Sn<sub>2</sub>Te<sub>5</sub>V<sub>2</sub> (#164) was studied in rVV10, where its density of states within about 0.2 eV of the Fermi level equals 0.750 states/eV per atom, its spin polarisation near the Fermi level equals 91.71 % and its largest spin moment on one atom equals 2.091 μB.
GeCo (Pm-3m) was studied in PW91, where its density of states within about 0.2 eV of the Fermi level equals 0.654 states/eV per atom, its mean Fermi velocity equals 3.643 10⁵ m/s, its spin polarisation near the Fermi level equals -36.95 % and its largest spin moment on one atom equals 0.752 μB.
Within r2SCAN+rVV10, 1T-Se<sub>2</sub>Ta (-1.5% biaxial strain parallel to (0001)) is found to have a density of states within about 0.2 eV of the Fermi level of 0.472 states/eV per atom, a mean Fermi velocity of 5.654 10⁵ m/s, an energy relative to the unstrained cell of 5.541 meV/atom and a mean in-plane stress, positive in tension of -2.711 GPa.
Ge<sub>4</sub>NiPd<sub>2</sub>Pt (#6) (-1.5% biaxial strain parallel to (001)) was studied in GGA-PBEsol, where its density of states within about 0.2 eV of the Fermi level equals 0.317 states/eV per atom, its energy relative to the unstrained cell equals 4.613 meV/atom and its mean in-plane stress, positive in tension equals -3.324 GPa.
hexagonal close-packed Ir (at 5 GPa) was studied in GGA-PBEsol, where its density of states within about 0.2 eV of the Fermi level equals 1.120 states/eV per atom.
ordered WS<sub>1.5</sub>Se<sub>0.5</sub> (#156) was studied in rev-vdW-DF2 (remark: doubtful), where its density of states within about 0.2 eV of the Fermi level equals 0.338 states/eV per atom.
Within GGA-PBEsol, Ge<sub>2</sub>Si<sub>2</sub>Ti<sub>3</sub>V (#47) is found to have a density of states within about 0.2 eV of the Fermi level of 0.666 states/eV per atom.
Within PBE+D3(BJ), CuMgZn (#74) (uniaxial strain ∥ [100]: +3.6%, transverse dimensions constant) is found to have a density of states within about 0.2 eV of the Fermi level of 0.242 states/eV per atom and a uniaxial stress, positive in tension of 5.562 GPa.
Within GGA-PBE, W2MoN3 (P-6m2) is found to have a density of states within about 0.2 eV of the Fermi level of 0.556 states/eV per atom.
CoFeMnNi<sub>5</sub> (#25) was studied in revPBE, where its density of states within about 0.2 eV of the Fermi level equals 0.739 states/eV per atom, its spin polarisation near the Fermi level equals -14.28 % and its largest spin moment on one atom equals 3.123 μB.
AlNi<sub>2</sub>W (#225) was studied in DFT-LDA, where its density of states within about 0.2 eV of the Fermi level equals 0.634 states/eV per atom, its mean Fermi velocity equals 4.116 10⁵ m/s, its shear modulus (Hill average) equals 55.88 GPa, its Young's modulus (Hill average) equals 155.9 GPa, its elastic constant C11 equals 269.8 GPa and its elastic constant C12 equals 236.2 GPa.
Within GGA-PBEsol, PtMn3 (Pm-3m) (on the lattice of PtNi3) is found to have a density of states within about 0.2 eV of the Fermi level of 1.210 states/eV per atom, a spin polarisation near the Fermi level of 15.79 %, a shear modulus (Hill average) of 190.3 GPa, a Young's modulus (Hill average) of 466.4 GPa, an elastic constant C11 of 459.4 GPa and an elastic constant C12 of 195.5 GPa.